First-principles data

With r²SCAN, we obtain for Cs2TaBr4I2 [I4/mmm] a mass density of 4.867 g cm⁻³, a mean nearest-neighbour distance of 2.926 Å, a lattice constant a of 7.930 Å, a cell length c of 11.07 Å and an avg. NN distance (Br) of 2.567 Å.
In experiments on NaHS (R-3m), the density is 1.79 g/cm³ (given as specific gravity). Calculations on NaHS [R3m] with HSE06 yield a lattice constant a of 4.466 Å, a cell length c of 9.007 Å, a mass density of 1.795 g cm⁻³, a mean nearest-neighbour distance of 1.761 Å and a minimum atomic pair distance r_min of 1.345 Å.
Calculations on the RbNbCl₆ (112̄0) surface [R3̄m, No. 166] (14.4 Å thin film) with r2SCAN+rVV10 yield a surface energy σ of 0.12 J/m².
With r2SCAN+rVV10, we obtain for Al substituting for Si in Mn3Co4Si [I4/mmm] (1 in 4) a ΔE_sub of 0.58 eV.
With PET-MAD-S 1.6 (machine-learned potential), we obtain for V3Si2 [P4/mbm] a volume per atom of 13.0 Å³ per atom.
Calculations on MnNi₃Zn₂ [P3̄m1, No. 164] with GGA-PBEsol yield an electronic DOS in a window of about ±0.4 eV centered on the Fermi energy of 0.559 states/eV per atom, a spin polarisation in the vicinity of the Fermi level of -17.78 % and a maximum spin magnetic moment on a single atom of 3.254 μB.
Calculations on a neutral Zn vacancy (site 1 of 4) in Mg3CdZn4O8 [P3m1] (48-atom cell) with LDA (remark: doubtful: the moment doesn't fit the electron count, so bands are partly filled on this k-mesh) yield a calculated widest band gap in the vicinity of the Fermi level of 0.512 eV and a calculated E_LUMO − E_HOMO of 0.000 eV.
With MACE-MPA-0 (machine-learned potential), we obtain for a neutral O monovacancy (V_O) (site 2 of 4) in NaLaTi₂O₆ [Pmn2₁, No. 31] (supercell size: 40 atoms, reference: pure elements) a formation energy of 5.01 eV.
With PBEsol+SOC, we obtain for CsPrS₂ [R3̄m, No. 166] an electronic DOS in a window of about ±0.2 eV centered on the Fermi energy of 1.857 states/eV per atom, a maximum spin magnetic moment on a single atom of 1.859 μB and a max. abs. orbital moment on a single atom of 2.019 μB.
Calculations on Mo₃MnAl₂C₂ [P3m1, No. 156] with PBEsol+DMFT yield a maximum PM-phase persistent d-shell moment of 1.402 μB and an instantaneous d-shell moment (maximum over sites) of 2.293 μB.
With r²SCAN, we obtain for the Sc₂TeS (112̄0) surface [R3m, No. 160] (5.6 Å thin film) a surface energy σ of 0.92 J/m².
Calculations on a neutral O monovacancy (V_O) (site 1 of 8) in MgCdZn₆O₈ [Pm, No. 6] (calculated in a cell of 32 atoms) with HSE06 yield a calculated widest band gap in the vicinity of the Fermi level of 2.298 eV and a calculated E_LUMO − E_HOMO of 2.298 eV.
Calculations on Al substituting for Mg (site 1 of 3) in Mg5Zn3O8 [R-3m] (20% Al) with HSE06 yield a calculated widest band gap in the vicinity of the Fermi level of 2.801 eV and a calculated E_LUMO − E_HOMO of 0.000 eV.
Calculations on the (11-20) surface of MgZn3Se3Te [R3m] (8.2 Å film) with HISS+SOC yield an electron affinity χ of 3.25 eV.
Calculations on a neutral Ca monovacancy (V_Ca) in cubic Laves phase CaRh₂ (24-atom simulation cell, Ca-rich chemical potentials) with optB88-vdW (remark: doubtful: it includes the strain energy of another functional's geometry) yield a formation energy of 3.58 eV.
With HSE06, we obtain for the (11-20) surface of Ba2SeTe [R-3m] (19.0 Å film) a surface energy σ of 0.56 J/m².
With HSE06, we obtain for Ga substituting for Cu (site 2 of 2) in SrCaCu2F8 [I-4] (1 in 8) (remark: doubtful) a calculated widest band gap in the vicinity of the Fermi level of 1.815 eV.
With r²SCAN, we obtain for a neutral Pd monovacancy (V_Pd) in La₂PdAgGe₂ [P6̄m2, No. 187] (calculated in a cell of 24 atoms) an electronic DOS in a window of about ±0.4 eV centered on the Fermi energy of 0.548 states/eV per atom.
Calculations on a (110)-oriented film of Rb₂MnCu₂Te₄ (slab thickness of about 8 Å, surface indexed in the ordered cell) with SOGGA yield a maximum spin magnetic moment on a single atom of 3.160 μB.
Calculations on Sb replacing Se (Sb_Se) in a sheet of Mg₂SeI₂ (site fraction 1/7) with N12-SX yield an electron affinity χ of 4.65 eV.
When bulk AgCl (phase not stated) is measured, the band gap is 3.2 eV (50 K). Calculations on the AgCl (100) surface [P4₂/mnm, No. 136] (10.6 Å thin film) with HSE06 yield a calculated Eg of 2.70 eV.
With r²SCAN, we obtain for Ge substituting for B in SrGa2B2O7 [R32] (1 in 8) a ΔE_sub of 3.81 eV.
Calculations on Cu3Ge [P63/mmc] with PBEsol+D3(BJ) yield an electronic DOS in a window of about ±0.2 eV centered on the Fermi energy of 0.278 states/eV per atom.
With GGA-PBEsol, we obtain for the (110) surface of La2CrGa6 [Fm-3m] (9.4 Å film) (remark: not the ground state) a WF of 3.97 eV.
With vdW-DF2, we obtain for neutral I on the Br site (I_Br) in Ga₂Te₂BrI [Cm, No. 8] (calculated in a cell of 36 atoms) a calculated widest band gap in the vicinity of the Fermi level of 0.838 eV and a calculated E_LUMO − E_HOMO of 0.838 eV.
Calculations on a neutral Sc monovacancy (V_Sc) (site 2 of 4) in Sc₇GaN₈ [C2/m, No. 12] (calculated in a cell of 32 atoms) with HSE06 (remark: doubtful: the moment doesn't fit the electron count, so bands are partly filled on this k-mesh) yield a calculated widest band gap in the vicinity of the Fermi level of 1.212 eV, a calculated E_LUMO − E_HOMO of 0.000 eV, a total magnetic moment per cell of 2 μB and a maximum spin magnetic moment on a single atom of 0.456 μB.
Calculations on TlSbF6 [C2/m] with HSE12s yield a calculated Eg (direct) of 5.650 eV.
With r2SCAN+rVV10, we obtain for Hf₂PdNi₃Al₂ [P3m1, No. 156] an electronic DOS in a window of about ±0.2 eV centered on the Fermi energy of 0.558 states/eV per atom.
Experimentally, undoped ZnGa2Se4 (phase not stated) has a band gap of 2.2 eV (298 K, approximate value). With GGA-PBEsol, we obtain for Hg replacing Ga (Hg_Ga) in ZnGa₂Se₄ [P4̄2m, No. 111] (site fraction 1/8) a calculated widest band gap in the vicinity of the Fermi level of 1.071 eV and a calculated E_LUMO − E_HOMO of 0.000 eV.
Calculations on the MgGa₃ (111) surface [Pm3̄m, No. 221] (4.8 Å thin film) with GGA-PBEsol yield a surface energy σ of 0.62 J/m².
Calculations on Pt3ZrTeSe7 [P3m1] with GFN1-xTB (tight binding) yield an electronic DOS in a window of about ±0.4 eV centered on the Fermi energy of 0.538 states/eV per atom.
With MACE-MPA-0 (machine-learned potential), we obtain for Nb replacing Te (Nb_Te) in Ag₂TeSe₄ [Pbam, No. 55] (site fraction 1/4) a ΔE_sub of -2.10 eV.